Calculated properties

formula & space group & case & expt. & theory & remark & calculated energy band gap [eV] \\
\hline
Ag$_{8}$In$_{2}$Sn intermetallic & C2/m, #12 & (1 0 0) surface plane, 14.3 Å thick layer & - & PBEsol & - & 0.00 \\
tantalum vanadium molybdenum oxide TaVMo$_{2}$O$_{11}$ & R3m, #160 & - & - & vdW-DF-C09 & - & 1.31 \\
Zr$_{3}$Ag$_{5}$ intermetallic & P4/mmm, #123 & - & - & HISS & - & 0.00 \\
MgNi2Ga & - & (110) film, about 8 Å thick & - & HSE06 & - & 0.00 \\
VRh intermetallic & - & slab cut parallel to the (001) plane, ca. 13 Å thick, in the ordered crystal's own setting, outermost Rh sites occupied by Pd & - & PBEsol & - & 0.00 \\
Ir3Zn2 & R-3m & - & - & HSE06 & - & 0.00 \\
magnesium lanthanum iridium silicide MgLaIrSi$_{2}$ & I$\bar{4}$m2, #119 & (1 0 0) surface plane, 6.2 Å thick layer & - & HSE06 & - & 0.00 \\
ScZrZn$_{2}$ intermetallic & P4/mmm, #123 & (1 1 0) surface plane, 6.9 Å thick layer & - & HSE06 & - & 0.00 \\
yttrium aluminum silicide Y$_{2}$Al$_{3}$Si$_{2}$ & C2/m, #12 & - & - & HISS & - & 0.00 \\
La$_{3}$Al$_{3}$Ga$_{2}$SnO$_{14}$ & P321, #150 & - & - & GW (G₀W₀@r2SCAN) & - & 5.96 \\
BaSr$_{3}$Zn$_{2}$ intermetallic & C2/m, #12 & (1 1 0) surface plane, 4.3 Å thick layer & - & PBEsol & - & 0.00 \\
Si$_{4}$CGe$_{3}$ & I$\bar{4}$2m, #121 & (1 0 0) surface plane, 10.5 Å thick layer & - & PBEsol & doubtful: the gap is so narrow that the bands may be crossed or inverted & 0.06 \\
PtCuAl intermetallic & F$\bar{4}$3m, #216 & (1 1 0) surface plane, 8.2 Å thick layer & - & HSE06 & - & 0.00 \\
Ti$_{5}$In$_{2}$Sn intermetallic & I4/mmm, #139 & (1 0 0) surface plane, 4.1 Å thick layer & - & HSE06 & - & 0.00 \\
MoPt$_{2}$ intermetallic & Immm, #71 & (0 0 1) surface plane, 12.4 Å thick layer & - & r²SCAN & - & 0.00 \\
magnesium yttrium cobalt oxide MgY$_{2}$CoO$_{6}$ & R$\bar{3}$, #148 & (11$\bar{2}$0) surface plane, 5.4 Å thick layer & - & PBEsol+DMFT & - & 0.88 \\
potassium platinum arsenide K$_{2}$PtAs$_{2}$ & Cmcm, #63 & (1 0 0) surface plane, 9.5 Å thick layer & - & r²SCAN & - & 0.00 \\
ScZr$_{5}$Zn$_{4}$ intermetallic & P4/mmm, #123 & - & - & HSE06 & - & 0.00 \\
Nb3ReSe8 & Cm & sheet, 2 layers & - & HSEsol & - & 0.00 \\
CuTeSe & P2$_{1}$3, #198 & - & CuTeSe (phase not stated): band gap 0 eV (a metal, no gap) & HSEsol & - & 0.00 \\
Ta$_{2}$Mo$_{2}$WCrN$_{6}$ & Cm, #8 & - & - & MS-B86bl & - & 0.00 \\
NiAgCu$_{2}$ intermetallic & I4/mmm, #139 & - & - & PBEsol & - & 0.00 \\
VGa$_{3}$ intermetallic & I4/mmm, #139 & - & - & PBEsol+DMFT & - & 0.00 \\
thorium zirconium titanium oxide ThZrTiO$_{6}$ & Cm, #8 & - & - & HISS & - & 5.81 \\